DFT results

r²SCAN run on tetragonal MgTiGa2 (No. 123) finished: ΔH_f = -0.35 eV/atom